Calculated properties

We ran HISS on a (1 0 1)-oriented surface of PdS (P4_2/mmc, #131) (film 9.1 angstroms in thickness) and found that its electron affinity (EA) is 4.8 eV.
When a (1 0 0)-oriented surface of Ag2GeSSe2 (Cmc2_1, #36) (film 18.2 angstroms in thickness) is calculated with HISS (remark: doubtful: this k-mesh is coarse for a metal), the electron affinity (EA) is 4.3 eV.
We ran r2SCAN meta-GGA on a (0 1 0)-oriented surface of ordered PbSe0.6Te0.4 (Immm, #71) (film 6.3 angstroms in thickness) and found that its electron affinity (EA) is 3.2 eV.
When a (1 0 0)-oriented surface of Cs2TlSb (Imm2, #44) (film 11.5 angstroms in thickness) is calculated with r²SCAN+D3(BJ)-ATM+SOC, the electron affinity (EA) is 1.8 eV.
When the (11-20) surface of CsScMnBr6 (P312) (6.8 Å film) is calculated with HISS, the electron affinity (EA) is 3.0 eV.
When the (110) surface of BeZnSe2 (Pmn21) (10.2 Å film) is calculated with DFT-LDA, the electron affinity (EA) is 4.2 eV.
When the (010) surface of Pb2SeTe (Pmn21) (12.6 Å film) is calculated with GGA-PBEsol, the electron affinity (EA) is 3.9 eV.
We ran HSE12s on a (11-20)-oriented surface of LaYAsSb (R3m, #160) (film 8.6 angstroms in thickness) and found that its electron affinity (EA) is 3.7 eV.
When a (0 0 1)-oriented surface of ordered Ge0.5Si0.5O2 (P-42_1m, #113) (film 5.6 angstroms in thickness) is calculated with GGA-PBEsol, the electron affinity (EA) is 5.1 eV.
When a (0 1 0)-oriented surface of BaAg2VS4 (I222, #23) (film 3.5 angstroms in thickness) is calculated with HSE06 hybrid DFT, the electron affinity (EA) is 3.9 eV.
We ran HSE06 hybrid DFT on a (0 1 0)-oriented surface of Pb2HgO2Cl2 (C2/m, #12) (film 9.7 angstroms in thickness) and found that its electron affinity (EA) is 2.7 eV.
When a (0 1 0)-oriented surface of Tl3SeF (P2_1/m, #11) (film 8.4 angstroms in thickness) is calculated with HSE06 hybrid DFT, the electron affinity (EA) is 2.4 eV.
When a Bi atom occupying a Se lattice site in a sheet of ordered GaSe0.5S0.5 (on 1 of 8 sublattice sites) is calculated with HISS (remark: doubtful), the electron affinity (EA) is 5.4 eV.
We ran GGA-PBEsol on a (0 1 0)-oriented surface of ordered Hg0.4Zn0.6Te (Cm, #8) (film 6.6 angstroms in thickness) and found that its electron affinity (EA) is 3.8 eV.
When a (11-20)-oriented surface of K4MgCdSn2 (P-6m2, #187) (film 13.0 angstroms in thickness) is calculated with HSE12s, the electron affinity (EA) is 2.9 eV.
When a (1 0 0)-oriented surface of Al2TeSe4 (I4/m, #87) (film 11.2 angstroms in thickness) is calculated with GGA-PBEsol, the electron affinity (EA) is 4.8 eV.
When an isolated sheet of GeO (Pca2_1, #29) (1L nanosheet) is calculated with LAK, the electron affinity (EA) is 2.4 eV.
We ran HSEsol on a (1 0 0)-oriented surface of CdZn2SeTe2 (I-4m2, #119) (film 10.7 angstroms in thickness) and found that its electron affinity (EA) is 3.7 eV.
When the (11-20) surface of MgPb3S2Se2 (R3m) (6.2 Å film) is calculated with HISS+SOC, the electron affinity (EA) is 4.2 eV.
We ran GGA-PBEsol on a sheet of Au2BrI (remark: doubtful) and found that its electron affinity (EA) is 3.0 eV.
We ran LAK on a (1 0 0)-oriented surface of SrGaAlS4 (P4/nbm, #125) (film 11.0 angstroms in thickness) and found that its electron affinity (EA) is 3.2 eV.
When a (11-20)-oriented surface of FrNbF6 (R-3, #148) (film 8.1 angstroms in thickness) is calculated with GGA-PBEsol, the electron affinity (EA) is 3.8 eV.
When a (1 0 1)-oriented surface of Ag2HgI4 (I-42m, #121) (film 17.0 angstroms in thickness) is calculated with DFT-LDA, the electron affinity (EA) is 4.6 eV.
We ran r²SCAN+rVV10 on a (0 1 0)-oriented surface of Cd3ZnSe3Te (Cm, #8) (film 10.7 angstroms in thickness) and found that its electron affinity (EA) is 4.1 eV.